| Compound | Symmetry | Case | Theory | Remark | Result |
|---|---|---|---|---|---|
| gas-phase reaction WCp2H2 + H2 → WCpH3 + CpH | - | - | r2SCAN-D4//PBE0-D3(BJ) | not checked against measurements; a ground state's spin is unsure | ΔH_rxn at 298 K 325.1 kJ mol⁻¹ |
| gas-phase elimination of atomic iodine from NbI2⁺ yielding NbI⁺ | - | - | ωB97M-V//ωB97X-D3(BJ) | not checked against measurements; includes a large, rough spin-orbit shift | fragmentation energy at 0 K 2.71 eV |
| elementary step Ir(CH2CHCH2)(CO)3* + * → Ir(CO)3* + CH2CHCH2* on Ir(111) | - | - | RPBE//rev-vdW-DF2 | it probably has a faster way to split | apparent activation barrier, referenced to the gas-phase reactant -0.83 eV |
| hydroxylated α-cristobalite SiO2(101) (single silanols, 4.9 OH/nm²) | - | O atom (in C4H15HfN2O3Si; bonded to Si and Hf; accepting an H bond from O) of the adsorbed product of the step Hf-O-H* + SiH(NMe2)3 → Hf-O-SiH(NMe2)2* + HNMe2 (earlier: HfCl4 binds at O-H and loses Cl as HCl, then H2O replaces the grafted group's Cl with OH, releasing HCl (three times)), surface coverage 0.61 nm⁻² | PBEsol ΔSCF on r2SCAN+rVV10 geometries | not checked against measurements; the product may have lower forms | O 1s BE shift from O with 2 bonded H neighbors in H2O vapor -3.05 eV |
| N on O's site in amorphous In-Ga oxide (In:Ga = 2:1) | - | at an O site originally bonded to Ga at 1.92 Å, Ga at 1.93 Å, In at 2.12 Å, In at 2.17 Å | r2SCAN | a learned potential made the glass; not checked against measurements, and a related check on crystals missed; one site in one model | charge-state transition level (1+/1−) referenced to the VBM 0.63 eV |
| bare Rh(111) | - | etch step HF(g) → F (on 3 Rh) + H (on 3 Rh) (HF breaking its H-F bond), 0.99 nm² cell | r2SCAN+rVV10 | not checked against measurements; r2SCAN+rVV10's magnetism here may be an artefact | activation energy from the adsorbed state 0.56 eV; transition-state energy vs. reactants at infinite separation 0.28 eV; backward reaction barrier 0.91 eV; max_(i<j) (Ej − Ei) along the reaction path 0.56 eV |
| gas-phase reaction GeMe3(iPr) → GeHMe3 + propene | - | - | r2SCAN-D4//PBE0-D3(BJ) | not checked against measurements | one-step enthalpic barrier at 298 K 373.2 kJ mol⁻¹ |
| amorphous Si3N4 with 4.3 NH2 and 4.3 NH per nm² | - | reaction N-H* + Hf(NMe2)4 → N-Hf(NMe2)3* + HNMe2 (Hf(NMe2)4 = tetrakis(dimethylamido)hafnium) at a full inhibitor layer of acetylacetone (enol) (bound by Hacac + NH2* → C5H7O2* + NH3; 3.4 per nm²), 1.16 nm² cell, gas at 10 Pa | transition-state theory on rev-vdW-DF2//r2SCAN+rVV10 | not checked against measurements; from a constrained structure, not a true saddle; its edge-sharing tetrahedra may be unusually reactive; one patch of a glass that a learned potential made; the final products' energy is unknown; the slab has a lower form; with estimated vibrations | log10(net TOF / s⁻¹) at 150 °C, without competing reactions -68.4; log10(net TOF / s⁻¹) at 250 °C, without competing reactions -56.6; log10(net TOF / s⁻¹) at 350 °C, without competing reactions -48.6 |
| amorphous Ga2O3 | - | Ga atom (neighbours O at 1.86, 1.96, 1.97, 2.03, 2.13 and 2.22 Å; nearest metal Ga at 2.93 Å; 3.04 Å from the defect) at interstitial H (charge 0; as H on metal; nearest metals Ga at 1.8 Å, Ga at 2.3 Å, Ga at 2.7 Å, Ga at 3.0 Å and Ga at 3.0 Å) | HSE06 on r2SCAN geometries | a learned potential made the glass; this method's Ga and In couplings were 30 to 70% too small in two measured radicals; the isotropic part lacks core polarization; this form is never the stable one in HSE06 | ⁶⁹Ga isotropic hyperfine coupling constant -14.0 MHz; ⁶⁹Ga principal HFCC (smallest in magnitude) -13.5 MHz; ⁶⁹Ga HFC tensor principal value of intermediate magnitude -14.1 MHz; ⁶⁹Ga hyperfine tensor eigenvalue of greatest magnitude -14.5 MHz |
| polar orthorhombic Hf0.5Zr0.5O2 (space group Pca2₁) | - | (111) film, equibiaxial strain -2%, one SQS realization, cell contents Hf16Zr16O64 | PBEsol | not checked against measurements | theoretical band gap 4.0 eV |
| In2O3 in the amorphous state | - | In atom (bonded to 5 O; 2.23 Å from the defect) at an O vacancy (charge +2; the missing O was bonded to 4 In; nearest metals In at 2.2 Å, In at 2.4 Å, In at 2.4 Å, In at 2.7 Å and In at 4.0 Å) | HSE06 on r2SCAN geometries | such values missed their lab check, which had only other elements; a learned potential made the glass | C_Q (e²qQ/h) of ¹¹⁵In 128 MHz |
| monoclinic (P21/c) ZrO2 with Al on 6.25% of the cation sites, Sc on 6.25% of the cation sites and compensating vacancies on 3.12% of the O sites | - | stress-free, one quasi-random Zr28Al2Sc2O62 cell | r2SCAN+rVV10 | - | mean Bader net atomic charge on aluminum 2.59 e; mean Bader net atomic charge on zirconium 2.67 e; mean Bader net atomic charge on scandium 2.13 e; mean Bader net atomic charge on oxygen -1.36 e |
| Si(111), with one H on each top Si atom | - | etch step (*Si)GeBr3 + H2O(g) → *SiH + GeBr3(OH)(g) (H2O breaking the last Ge-Si back bond), 1.15 nm² cell | r2SCAN+rVV10 | its k-points omit Γ, so the gap may be too wide | theoretical band gap of the thin slab before the reaction step, including surface states 1.43 eV; theoretical band gap of the thin slab at the transition state, including surface states 0.60 eV; theoretical thin-slab band gap including surface states after the reaction step and removal of any gaseous product 1.43 eV |
| protolytic elimination of HCl from NbCl5 + HI to form NbCl4I in the gas phase | - | - | r2SCAN-D4//ωB97X-D3(BJ) | the same calculation in ωB97M-V missed its lab check on transition metals' reaction enthalpies | ΔrH(298 K) 9.7 kJ mol⁻¹ |
| vacant O site with NH introduced, near the interface of amorphous Al2O3 on amorphous InGaZnO4 | - | 6.4 angstroms inside the InGaZnO4 (amorphous) from interface 1 | TASK | one site in one model; a metastable level in HSE06; the glass itself may hold the carrier; the same calculation in HSE06 missed its lab check | trap energy ET − EV for the +1/0 transition, with respect to the a-InGaZnO4 valence band 0.51 eV |
| gas-phase dissociation GaHMeCl⁺ → GaHMe + Cl⁺ | - | - | ωB97M-V//ωB97X-D3(BJ) | not checked against measurements | fragmentation energy at 0 K 7.84 eV |
| SnS-structured monolayer SnTe | - | +4% zigzag strain, transverse lattice parameter fixed, optimized from a polar starting geometry | PBEsol with spin-orbit coupling | not checked against measurements; it has no polar well | valence band edge Ev relative to the upper vacuum level (at fractional position 0.80 along the line from Γ to Y) -4.070 eV; conduction band minimum relative to the vacuum above (at 0.80 of the way from Γ to X) -3.768 eV |
| elemental silver (Ag) | Fm-3m | Bi substituting for Ag at the unstable stacking fault for 1/6[11-2] slip on (111) | RPBE on r2SCAN geometries | not checked against measurements | ΔE_seg (site adjacent to the fault plane, nearest position, negative = segregation favored) -0.080 eV |
| 4H-carborundum | P63mc | H_C center, 4H structure, H off-center at the quasicubic C site, 1×10²⁰ defects per cm³ in the +1 charge state, ignoring scattering by free carriers, averaged over crystal directions | HSE06 (partly with r2SCAN force constants) + T-matrix and Boltzmann transport | the same calculation in r2SCAN missed its lab check on dopants that give free carriers; the defect's scattering is probably a little low; from a small supercell, whose images affect the defect strongly; rough, as an atom is too loosely held to be harmonic | phonon thermal conductivity at 300 K with mean free paths limited to 20 nm by boundary scattering 23.8 W m-1 K-1; phonon thermal conductivity at 300 K with mean free paths limited to 100 nm by boundary scattering 45.8 W m-1 K-1; phonon thermal conductivity at 300 K with mean free paths limited to 1000 nm by boundary scattering 66.9 W m-1 K-1 |
| Al(Me-amd)(CH3) adsorbed on Ru(10-15) | - | Me-amd: N,N'-dimethylacetamidinate | rev-vdW-DF2 | some starts fell apart, so it may be short-lived | sum of net atomic Bader charges over the adsorbate 0.80 e; ΔΦ upon adsorption (1 adsorbate per 1.35 nm²) -1.13 eV; highest harmonic vibrational frequency of the adsorbate 3057 cm⁻¹ |
| cyclo[C(CH2CH3)(Si)CHCHCHCH] adsorbate on Ni-terminated Ni2Si(100) in the δ phase (setting with b < a < c) | - | - | rev-vdW-DF2 | this method missed its lab check | formation energy referenced to gas-phase CH4, SiH4 and H2 4.62 eV |
| P-decorated Σ9 (114)[1-10] symmetric tilt grain boundary in bcc Mo | - | substituted for Mo, areal solute concentration 2.37 atoms/nm² | LAK + Landauer transport | the same calculation in r2SCAN missed its lab check on pure metals' clean boundaries; the functionals differ widely on the added resistance; may not be converged | additional specific resistance due to the solute -0.064 fΩ m²; RA 0.895 fΩ m²; mean electron reflection probability 51.4 %; G/A (Landauer) 0.5749 ×10¹⁵ S/m² |
| Si-Ge bond breaking by HF2⁻(aq) in SiGe modeled as a SiH(GeH3)(SiH3)-GeH3 cluster | - | microsolvated by 3 extra waters, 1 mol/L etchant, associative route | LC-ωPBE-D3(BJ)/SMD//B3LYP-D4 | this method missed its lab check; no saddle was found, so a constrained structure stands in for it | Gibbs free energy change ΔG on going from the separated reactants to the second TS (Si–Ge scission) at 25 °C 114.3 kJ mol⁻¹ |
| addition reaction WO2Cl2 + HCHO → W(HCOO)(OH)Cl2 in the gas phase | - | - | ωB97X-D3(BJ) | - | r_H–C (broken bond, product geometry) 3.54 Å; residual H···C Mayer bond order in the product after cleavage of that bond 0.00; new H–O bond length in the product 0.97 Å; Mayer bond index for the H-O bond formed in the product 0.94; new C–O bond length in the product 1.25 Å; Mayer bond index for the C-O bond formed in the product 1.52 |
| underdense amorphous InGaZnO4 of density 5.53 g/cm³ | - | O atom (bonded to 1 Ga and 3 Zn; 3.57 Å from the defect) at an O vacancy holding one H (charge +1; as H on metal; the missing O was bonded to 1 In, 1 Ga and 1 Zn; nearest metals Zn at 1.9 Å, In at 2.1 Å, Ga at 2.7 Å, Zn at 3.4 Å and Zn at 3.4 Å) | LAK on r2SCAN geometries | such values missed their lab check; a learned potential made the glass; includes a lasting rearrangement of the glass | NQCC C_Q for ¹⁷O 1.75 MHz |
| substitutional fluorine impurity (F_O) in amorphous In-Ga-Zn-O of composition In:Ga:Zn = 2:1:1 | - | O site, first coordination shell in the undefected structure: 3 In at 2.02, 2.06, 2.12 Å | DD-PBE0 | a learned potential made the glass; not checked against measurements; one site in one model | reaction energy ΔE for V_O (charge 0) + ½F2 → filled site (charge +1) with EF at the conduction band minimum (negative if favourable) -3.67 eV; reaction energy ΔE for V_O (charge +2) + ½F2 → filled site (charge +1) with EF at the conduction band minimum (negative if favourable) -4.89 eV |
| wurtzite gallium(III) nitride | - | F_i-v_Ga pair, charge -1, spin 1/2, about C1 symmetry, nucleus: N with 3 Ga at 1.91 to 1.93 Å, with the most spin | HSE06 | - | smallest-magnitude principal value of the ¹⁴N hyperfine tensor -2.37 MHz; intermediate-magnitude principal value of the ¹⁴N hyperfine tensor -2.45 MHz; principal ¹⁴N hyperfine coupling constant of largest magnitude 116 MHz; core-polarization contribution to the ¹⁴N isotropic hyperfine coupling constant -40.2 MHz |
| bare Co(0001) | - | ordered monolayer of the amine C18H39N (R-NH2 → RNH2*, R = octadecyl), 5.44 molecules per nm², 2 per cell | r2SCAN+rVV10 on rev-vdW-DF2 geometries | not checked against measurements | per-molecule reaction energy ΔEr (from the uncoated surface and gaseous reactant, ΔEr < 0 favorable) -2.21 eV; surface work function prior to functionalisation 5.12 eV |
| HN(CH3)2 adsorbed on Si-terminated NiSi2(111) | - | - | RPBE//rev-vdW-DF2 | the same calculation in rev-vdW-DF2 missed its lab check | energy of adsorption (negative = exothermic) -0.39 eV; formation energy referenced to gas-phase CH4, NH3 and H2 1.80 eV |
| bare AlN(10-10) | - | F atom (in F4W; bonded to W; F-W 1.87 Å) of reacted WF6 (split into F4W (on Al and N) and 2 × F (on Al)), coverage 1.08 per nm² | PBEsol ΔSCF on r2SCAN+rVV10 geometries | its lab check passed, but had no case like this; other products may be lower | F 1s core ionization energy (relative to the vacuum level of the surface with no adsorbate, calibrated using one experimental peak) 689.08 eV |
| HfZrO4 | P-1 | Er on Hf's site, an ordered alloy, with the pure elements as reservoirs | r2SCAN with HSE06 band edges | the guest's 4f shell is frozen; not checked against measurements | formation energy with the Fermi level at midgap 1.04 eV; equilibrium charge state for a mid-gap Fermi level -1 e |
| a-ZrO2 on a-Al2O3 | - | O atom (bonded to 3 Zr at 2.08 to 2.25 Å; 5.2 Å from the defect's centre; 4.4 Å into the amorphous ZrO2 from the interface) at an O vacancy (charge +2; 1.7 Å into the amorphous ZrO2 from the interface) in a stack | r2SCAN ΔSCF on HSE06 geometries | atoms' shifts narrowly missed their lab check; one small model of the interface; includes a wider rearrangement of the stack | O 1s BE shift (reference: mean peak position inside the amorphous ZrO2, defect absent) 0.51 eV |